CuYBaSeS2 (Cmcm) by DFT (r2SCAN) => εs 14.8
LiAuF6 (lithium hexafluoroaurate) (R-3) by DFT (r2SCAN) => εs 5.2
HgCd2S3 (Cc) by r2SCAN and r2SCAN+rVV10 => εs 12.1
Hg3Cs2Se4 (Ibam) by r2SCAN and r2SCAN+rVV10 => εs 22.1
ScKHBP2O9 (P-1) by DFT (r2SCAN) => εs 6.9
Cr2PtO8 (C2/m) by r2SCAN and r2SCAN+rVV10 => εs 8.8
Bi2CaO4 (C2/m) by DFT (r2SCAN) => εs 26.1
ScAgSe2 (P-3m1) by DFT (r2SCAN) => εs 23.4
Zn2La2O5 (Pnma) by DFT (r2SCAN) => εs 24.4
Mg3Hg2Se5 (I-4m2) by r2SCAN and r2SCAN+rVV10 => εs 11.5
Ba6Te2Se3S (C2/m) by r2SCAN and r2SCAN+rVV10 => εs 12.7
Cu2Ba2Te2S (C2/m) by r2SCAN and r2SCAN+rVV10 => εs 15.0